Simulation summary

DFT (r2SCAN) predicts that an O atom (bonded to 2 Ga and 1 Zn; 2.92 Å from the defect) at interstitial H (charge -1; as H on metal; nearest metals Ga at 1.5 Å, Zn at 2.0 Å, Ga at 3.0 Å, Ga at 3.3 Å and Ga at 3.3 Å) in Ga-Zn-O in the amorphous phase (Ga:Zn at. ratio 5:1) (remark: not checked against measurements; a learned potential made the glass; usually not the lowest form at this charge; includes a lasting rearrangement of the glass; without the cell's charged background, about 0.2 eV higher per unit of positive charge; with the core hole its sign may differ) has an initial-state ΔBE(O 1s) vs. the O mean in the defect-free film of 0.01 eV and an initial-state ΔBE(O 1s) vs. the same atom without the defect of 0.07 eV.

DD-r2SCAN predicts that the Sc(Hf)-Cu(i) associate in m-hafnium(IV) oxide (total magnetic moment 1 μB for q = +1 and 0 μB for q = 0) (remark: such values missed their lab check) has a vertical emission energy for radiative electron capture at charge state +1 of 1.71 eV and a vertical photoionization energy for electron emission from charge state 0 of 4.87 eV.